Calculated properties

Q: What does DFT-r2SCAN give for an O atom (neighbours Ga at 1.89 Å (which has 5 O), In at 2.04 Å (4 O), In at 2.25 Å (6 O); 4.06 Å from the defect) at an O vacancy holding one H (charge 0; as H on metal; the missing O was bonded to 1 In and 3 Zn; nearest metals Zn at 1.7 Å, Zn at 1.9 Å, Zn at 2.6 Å, In at 2.7 Å and Ga at 3.2 Å) in amorphous InGaZnO4 (remark: a learned potential made the glass; this form is never the stable one in HSE06)?
A: The net s spin on the atom (in its PAW sphere) is 0.006 electrons and the net p spin on the atom (in its PAW sphere) is 0.124 electrons.